DFT results

C9H11Cl2NO2 (C2/m) was studied in r2SCAN+rVV10, where its average QTAIM atomic volume of C equals 6.8 Å^3, its average QTAIM atomic volume of H equals 6.0 Å^3, its average QTAIM atomic volume of O equals 15.8 Å^3, its average QTAIM atomic volume of N equals 14.2 Å^3 and its average QTAIM atomic volume of Cl equals 29.2 Å^3. Pd8ZnSb2 (Immm) was studied in r2SCAN meta-GGA, where its average QTAIM atomic volume of Pd equals 16.7 Å^3, its average QTAIM atomic volume of Zn equals 11.6 Å^3 and its average QTAIM atomic volume of Sb equals 16.8 Å^3. Within r2SCAN meta-GGA, ZnPrSbO (P4/nmm, #129) is found to have an average QTAIM atomic volume of Pr of 19.4 Å^3, an average QTAIM atomic volume of Zn of 15.8 Å^3, an average QTAIM atomic volume of Sb of 35.4 Å^3 and an average QTAIM atomic volume of O of 14.0 Å^3. Hg2RbCsCl6 (C2/c, #15) was studied in r2SCAN+rVV10, where its average QTAIM atomic volume of Cs equals 38.7 Å^3, its average QTAIM atomic volume of Rb equals 28.0 Å^3, its average QTAIM atomic volume of Hg equals 22.8 Å^3 and its average QTAIM atomic volume of Cl equals 33.4 Å^3.